Calculated properties

compound; symmetry; case; method; remark; result
amorphous TiO2 surface with an OH density of 4.1 nm⁻²; -; "tetrakis(dimethylamido)titanium adsorbed on a full inhibitor layer of (dimethylamino)trimethylsilane (bound by SiMe3(NMe2) + H* → SiC3H9* + C2H7N; 3.4 per nm²), less one molecule per cell,, surface cell area 1.46 nm²"; transition-state theory on optB88-vdW//r2SCAN+rVV10; "not checked against measurements; one patch of a glass that a learned potential made; with estimated vibrations"; "Arrhenius activation energy of molecular desorption (250 °C) 0.97 eV; log10 of the rate constant of molecular desorption in s⁻¹ (150 °C) 7.3; log10 of the rate constant of molecular desorption in s⁻¹ (250 °C) 9.5; log10 of the rate constant of molecular desorption in s⁻¹ (350 °C) 11.0"
Al3Ti; I4/mmm; Cl_i defect, most stable site, Cl next to 3 Al and 2 Ti, host Al displaced off the lattice sites, Cl taken from Cl2 gas; PBEsol on rescaled r2SCAN geometries; not checked against measurements; "solution energy (without zero-point energy) 3.21 eV; solution energy (with zero-point energy from r2SCAN) 3.26 eV"
TS for the gas-phase reaction of WCl5 with Si(CH3)(OSiH3)3 to give W(CH3)Cl4 and SiCl(OSiH3)3; -; "doublet path; second reactant: a molecular model of a methyl; surface modeled: a low-k organosilicate"; ωB97X-D3(BJ); -; "Si-Cl distance (forming bond) 2.55 Å; Si-Cl Mayer bond order (forming bond) 0.48"
amorphous In2O3; -; "O atom (neighbours In at 2.10 Å (which has 5 O), In at 2.10 Å (5 O), In at 2.10 Å (5 O); 3.16 Å from the defect) at an O vacancy (charge +2; the missing O was bonded to 3 In; nearest metals In at 2.1 Å, In at 2.1 Å, In at 2.3 Å, In at 3.5 Å and In at 3.6 Å)"; LAK ΔSCF on r2SCAN geometries; "not checked against measurements; a learned potential made the glass; includes a lasting rearrangement of the glass; without the cell's charged background, about 0.2 eV higher per unit of positive charge"; core-level O 1s binding-energy shift (relative to its element's mean in the defect-free film) 0.38 eV
LaF3(0001); -; reaction LaI* + 2 F* → La vacancy + LaF2I(g) at a top La atom (originally bonded to 9 F), 1.33 nm² supercell; HSE06-D3(BJ)//r2SCAN+rVV10; not checked against measurements; desorption energy of the etch product 6.18 eV
gaseous Mo(acac)⁻; -; quintet, anion of: (acetylacetonato)molybdenum; B2GP-PLYP-D3(BJ)//ωB97X-D3(BJ); a ground state's spin is unsure; electronic energy of the septet relative to the quintet 0.03 eV
wurtzite GaN; -; Nb_Ga defect; DD-RSH-CAM; a further charge may be stable; "highest stable charge 2 e; lowest stable charge 0.00 e"
NiSi; Pnma; In diffusing by the vacancy mechanism, substitutional on the Si site, paired with a Si vacancy, b < a < c setting; RPBE on r2SCAN geometries; "the same calculation in r2SCAN missed its lab check; an upper bound"; activation energy of diffusion at a fixed vacancy concentration 1.19 eV